Calculated properties

crystal & space group & case & method & remark & result \\
\hline
AsCa$_{2}$Cl & P4/mmm & - & DFT (PBEsol) & - & incompressibility 45 GPa \\
Cl$_{6}$GeRbSc & P312 & - & hybrid DFT (HSE06) & - & lattice parameter a 6.782 Å; volumetric mass density 2.387 g cm⁻³; mean NN distance 2.611 Å; d$_{min}$(Ge–first shell) 2.670 Å; d$_{max}$ from Ge to its first coordination shell 2.670 Å \\
chalcopyrite CdSnP2 & I-42d & - & DFT (r2SCAN) & - & incompressibility 65 GPa \\
Ag$_{3}$Pt$_{5}$ & Amm2 & - & DFT (r2SCAN) & without LO-TO splitting & highest optical phonon frequency at Γ 198 cm-1 \\
ordered MgS$_{0.6}$Se$_{0.2}$Te$_{0.2}$ & Imm2 & - & revPBE0+SOC & - & calculated minimum direct band gap 3.288 eV \\
Hf$_{2}$PdW & P4/mmm & uniaxial strain ∥ [110]: +4.5% & DFT (PBEsol) & without LO-TO splitting & highest optical phonon frequency at Γ 169 cm-1 \\
Ti2CSb & P63/mmc & - & hybrid DFT (HSE06) & - & V/N 14.6 Å^3/atom \\
LaAg2Ga2 & I4/mmm & - & DFT (PBEsol) & - & D(E) averaged from about 0.2 eV below to about 0.2 eV above E$_{F}$ 0.563 states/eV per atom; polycrystalline shear modulus in the Voigt-Reuss-Hill approximation 33.44 GPa; Young's modulus (Voigt–Reuss–Hill average) 89.02 GPa; elastic stiffness constant C$_{11}$ 137.9 GPa; elastic stiffness constant C$_{12}$ 44.70 GPa; elastic stiffness constant C$_{13}$ 77.10 GPa \\
NaLiBe2As2 & P-3m1 & - & DFT (PBEsol) & doubtful & lattice thermal conductivity in the c direction at 300 K 1.266 W/mK \\
FeLuO$_{6}$Sr$_{2}$ & Fm$\bar{3}$m & - & MACE-MPA-0 (machine-learned potential) & not the ground state & V/N 13.3 Å^3/atom \\
ClN$_{3}$Si & P2$_{1}$/m & - & DFT (r2SCAN) & - & V/N 19.4 Å^3/atom \\
GaV & Cmcm & fixed TaGa cell & DFT (r2SCAN) & without LO-TO splitting & highest optical phonon frequency at Γ 258 cm-1 \\